{"formula": "HfZr3O8", "sg": "P2", "xc": "HSE06", "theoretical E_g^dir [eV]": 6.087}
{"formula": "AlB7N8", "sg": "Cm", "case": "at 1 GPa", "xc": "HSE06@PBE", "theoretical E_g^dir [eV]": 3.671}
{"formula": "trigonal ordered In0.25Ga0.75Se", "sg": "P3m1", "case": "(0001) in-plane biaxial strain of -1.5%", "xc": "PBEsol+D3", "theoretical E_g^dir [eV]": 0.871}
{"formula": "monoclinic ScLuAl2O6", "sg": "P2_1/c", "case": "under an applied pressure of 12 GPa", "xc": "HSE06", "theoretical E_g^dir [eV]": 4.921}
{"formula": "orthorhombic ordered Sn0.5Ge0.25Si0.25O2", "sg": "Cmm2", "xc": "HSE06", "theoretical E_g^dir [eV]": 3.293}
{"formula": "scheelite strontium tungstate", "case": "under an applied pressure of 8 GPa", "xc": "HSE06", "theoretical E_g^dir [eV]": 5.837}
{"formula": "trigonal ordered In0.5Al0.5Sb", "sg": "P3m1", "xc": "GGA-PBE", "theoretical E_g^dir [eV]": 0.178}
{"formula": "tetragonal GeSnO3", "sg": "I4/m", "case": "under an applied pressure of 0.5 GPa", "xc": "GGA-PBEsol", "theoretical E_g^dir [eV]": 1.657}
{"formula": "rhombohedral ordered In0.5Ga0.5P0.5As0.5", "sg": "R3m", "case": "biaxially strained by +2.4% in the (0001) plane, cell otherwise fixed", "xc": "HSE06", "theoretical E_g^dir [eV]": 0.682}
{"formula": "tetragonal ordered Sc0.5In0.5N", "sg": "P4/mmm", "case": "same cell size and shape as ScGaN2", "xc": "GGA-PBE", "theoretical E_g^dir [eV]": 1.065}
{"formula": "Mg3ZnO4", "sg": "P21/m", "xc": "GGA-PBE", "theoretical E_g^dir [eV]": 3.166}
{"formula": "trigonal BaAlGeH", "sg": "P3m1", "xc": "GW (G₀W₀@PBE)", "theoretical E_g^dir [eV]": 1.468}
{"formula": "antifluorite rubidium sulfide", "sg": "Fm-3m", "xc": "GW (G₀W₀@PBE)", "theoretical E_g^dir [eV]": 3.843}
{"formula": "Mg3Pb5S7Se", "sg": "R3m", "xc": "optB88-vdW", "theoretical E_g^dir [eV]": 0.921}
{"formula": "monoclinic ordered YIn1.5Al0.5N3", "sg": "Cm", "xc": "AM05", "theoretical E_g^dir [eV]": 0.663}
{"formula": "rhombohedral ScGaZnO4", "sg": "R3m", "xc": "LDA", "theoretical E_g^dir [eV]": 2.411}